Computed values

crystal & space group & functional & remark & ΔE$_{mix}$ vs. P4/nmm SrRhSn and P4/nmm CaRhSn [meV atom⁻¹] \\
\hline
CaRh$_{4}$Sn$_{4}$Sr$_{3}$ & I4mm & MS0 & doubtful: it includes the strain energy of another functional's geometry & 1.592 \\